U3O8(OH)2 in P-1, #2 / r2SCAN / EFG Vzz (H): 3.70 ×10²¹ V/m² / asymmetry parameter of the electric field gradient at H: 0.05 / absolute value of eQV_zz/h at the hydrogen nucleus: 0.255 MHz / highest pure quadrupole resonance frequency of hydrogen: 0.195 MHz
ferric antimonate (FeSbO4) in I-4m2, #119 / r²SCAN+U / EFG Vzz (Fe): 2.10 ×10²¹ V/m² / asymmetry parameter of the electric field gradient at Fe: 0.00 / EFG Vzz (Sb): -12.5 ×10²¹ V/m² / asymmetry parameter of the electric field gradient at Sb: 0.00 / absolute value of eQV_zz/h at the antimony nucleus: 165 MHz / highest pure quadrupole resonance frequency of antimony: 49.4 MHz
RaLaMgRuO6 in I-4 / r2SCAN / EFG Vzz (Mg): 0.20 ×10²¹ V/m² / asymmetry parameter of the electric field gradient at Mg: 0.30 / absolute value of eQV_zz/h at the magnesium nucleus: 0.962 MHz / highest pure quadrupole resonance frequency of magnesium: 0.284 MHz / EFG Vzz (Ru): -0.77 ×10²¹ V/m² / asymmetry parameter of the electric field gradient at Ru: 0.12
HfNbSn4 in I4/mcm, #140 / r2SCAN / EFG Vzz (Hf): -31.5 ×10²¹ V/m² / asymmetry parameter of the electric field gradient at Hf: 0.00 / absolute value of eQV_zz/h at the hafnium nucleus: 2567 MHz / highest pure quadrupole resonance frequency of hafnium: 550 MHz / EFG Vzz (Nb): -3.43 ×10²¹ V/m² / asymmetry parameter of the electric field gradient at Nb: 0.00
Ca2AgGa3 in Cm / r2SCAN / EFG Vzz (Ag): 7.05 ×10²¹ V/m² / asymmetry parameter of the electric field gradient at Ag: 0.39
Cs2NbSCl5 in I4mm / r²SCAN+rVV10 / EFG Vzz (Cs): -2.40 ×10²¹ V/m² / asymmetry parameter of the electric field gradient at Cs: 0.13 / absolute value of eQV_zz/h at the cesium nucleus: 0.199 MHz / highest pure quadrupole resonance frequency of cesium: 0.043 MHz / EFG Vzz (Nb): -9.77 ×10²¹ V/m² / asymmetry parameter of the electric field gradient at Nb: 0.00
Hf2ZrNiPd3As4 in Pm, #6 / r2SCAN / EFG Vzz (Zr): -3.65 ×10²¹ V/m² / asymmetry parameter of the electric field gradient at Zr: 0.22 / absolute value of eQV_zz/h at the zirconium nucleus: 15.5 MHz / highest pure quadrupole resonance frequency of zirconium: 4.61 MHz / EFG Vzz (Ni): -1.07 ×10²¹ V/m² / asymmetry parameter of the electric field gradient at Ni: 0.72
SrPd2 in P63/mmc, #194 / r2SCAN / EFG Vzz (Sr): -0.09 ×10²¹ V/m² / asymmetry parameter of the electric field gradient at Sr: 0.00 / absolute value of eQV_zz/h at the strontium nucleus: 0.687 MHz / highest pure quadrupole resonance frequency of strontium: 0.114 MHz
Tl2PaBr4Cl2 in C2/m, #12 / r²SCAN+rVV10 / EFG Vzz (Cl): 0.92 ×10²¹ V/m² / asymmetry parameter of the electric field gradient at Cl: 0.49 / absolute value of eQV_zz/h at the chlorine nucleus: 1.81 MHz / highest pure quadrupole resonance frequency of chlorine: 0.942 MHz
SrPt2CuGa in I-4m2, #119 / r2SCAN / EFG Vzz (Sr): 5.33 ×10²¹ V/m² / asymmetry parameter of the electric field gradient at Sr: 0.00 / absolute value of eQV_zz/h at the strontium nucleus: 39.3 MHz / highest pure quadrupole resonance frequency of strontium: 6.55 MHz / EFG Vzz (Cu): -0.76 ×10²¹ V/m² / asymmetry parameter of the electric field gradient at Cu: 0.00
stannous metaphosphate (SnP2O6) in C2221, #20 / r2SCAN / EFG Vzz (Sn): -18.0 ×10²¹ V/m² / asymmetry parameter of the electric field gradient at Sn: 0.20
KMnGeF5 in C2/c, #15 / r²SCAN+U / EFG Vzz (K): 2.01 ×10²¹ V/m² / asymmetry parameter of the electric field gradient at K: 0.77 / absolute value of eQV_zz/h at the potassium nucleus: 2.93 MHz / highest pure quadrupole resonance frequency of potassium: 1.60 MHz / EFG Vzz (Mn): 3.87 ×10²¹ V/m² / asymmetry parameter of the electric field gradient at Mn: 0.59
Sr2ThF8 in I4/mmm, #139 / r2SCAN / EFG Vzz (Sr): 1.70 ×10²¹ V/m² / asymmetry parameter of the electric field gradient at Sr: 0.00 / absolute value of eQV_zz/h at the strontium nucleus: 12.6 MHz / highest pure quadrupole resonance frequency of strontium: 2.09 MHz / EFG Vzz (Th): -18.1 ×10²¹ V/m² / asymmetry parameter of the electric field gradient at Th: 0.00
Nb2RhPd6 in C2/m, #12 / r2SCAN / EFG Vzz (Nb): 1.35 ×10²¹ V/m² / asymmetry parameter of the electric field gradient at Nb: 0.91 / absolute value of eQV_zz/h at the niobium nucleus: 10.5 MHz / highest pure quadrupole resonance frequency of niobium: 1.62 MHz / EFG Vzz (Rh): -10.4 ×10²¹ V/m² / asymmetry parameter of the electric field gradient at Rh: 0.32
Sr2NiCuN in P4/mmm, #123 / r2SCAN / EFG Vzz (Sr): -13.8 ×10²¹ V/m² / asymmetry parameter of the electric field gradient at Sr: 0.24 / absolute value of eQV_zz/h at the strontium nucleus: 102 MHz / highest pure quadrupole resonance frequency of strontium: 16.9 MHz / EFG Vzz (Ni): -2.28 ×10²¹ V/m² / asymmetry parameter of the electric field gradient at Ni: 0.00
Hf2Co2PdAl5 in P4/mbm, #127 / r2SCAN / EFG Vzz (Hf): -31.7 ×10²¹ V/m² / asymmetry parameter of the electric field gradient at Hf: 0.11 / absolute value of eQV_zz/h at the hafnium nucleus: 2582 MHz / highest pure quadrupole resonance frequency of hafnium: 553 MHz / EFG Vzz (Co): 3.08 ×10²¹ V/m² / asymmetry parameter of the electric field gradient at Co: 0.24
BaSc2(SeO3)4 in P-1, #2 / r2SCAN / EFG Vzz (Ba): -9.08 ×10²¹ V/m² / asymmetry parameter of the electric field gradient at Ba: 0.74 / absolute value of eQV_zz/h at the barium nucleus: 51.8 MHz / highest pure quadrupole resonance frequency of barium: 28.2 MHz
RbCeZnS3 in Cmcm, #63 / r²SCAN+rVV10 / EFG Vzz (Rb): -0.80 ×10²¹ V/m² / asymmetry parameter of the electric field gradient at Rb: 0.59 / absolute value of eQV_zz/h at the rubidium nucleus: 2.59 MHz / highest pure quadrupole resonance frequency of rubidium: 1.37 MHz / EFG Vzz (Zn): -5.17 ×10²¹ V/m² / asymmetry parameter of the electric field gradient at Zn: 0.08
K2Co(SeO4)2·6H2O in P21/c, #14 / r²SCAN+U / EFG Vzz (K): 0.62 ×10²¹ V/m² / asymmetry parameter of the electric field gradient at K: 0.78 / absolute value of eQV_zz/h at the potassium nucleus: 0.910 MHz / highest pure quadrupole resonance frequency of potassium: 0.499 MHz / EFG Vzz (Co): 10.2 ×10²¹ V/m² / asymmetry parameter of the electric field gradient at Co: 0.75
SrMg2ZnSn in I4mm, #107 / r2SCAN / EFG Vzz (Sr): 3.11 ×10²¹ V/m² / asymmetry parameter of the electric field gradient at Sr: 0.00 / absolute value of eQV_zz/h at the strontium nucleus: 23.0 MHz / highest pure quadrupole resonance frequency of strontium: 3.83 MHz / EFG Vzz (Mg): 0.52 ×10²¹ V/m² / asymmetry parameter of the electric field gradient at Mg: 0.95
FePt4 in C2, #5 / r2SCAN / EFG Vzz (Fe): 1.62 ×10²¹ V/m² / asymmetry parameter of the electric field gradient at Fe: 0.82
Ni5ZnGa4 in P4/mmm / r2SCAN / EFG Vzz (Zn): 0.61 ×10²¹ V/m² / asymmetry parameter of the electric field gradient at Zn: 0.00 / absolute value of eQV_zz/h at the zinc nucleus: 1.81 MHz / highest pure quadrupole resonance frequency of zinc: 0.544 MHz
Pd6Bi2Te in Immm, #71 / r2SCAN / EFG Vzz (Bi): 52.7 ×10²¹ V/m² / asymmetry parameter of the electric field gradient at Bi: 0.01 / absolute value of eQV_zz/h at the bismuth nucleus: 538 MHz / highest pure quadrupole resonance frequency of bismuth: 89.7 MHz / EFG Vzz (Te): 17.4 ×10²¹ V/m² / asymmetry parameter of the electric field gradient at Te: 0.87
RhAu2In2Bi2 in C2/m, #12 / r2SCAN / EFG Vzz (Rh): -4.42 ×10²¹ V/m² / asymmetry parameter of the electric field gradient at Rh: 0.99 / EFG Vzz (In): 15.9 ×10²¹ V/m² / asymmetry parameter of the electric field gradient at In: 0.64 / absolute value of eQV_zz/h at the indium nucleus: 297 MHz / highest pure quadrupole resonance frequency of indium: 47.8 MHz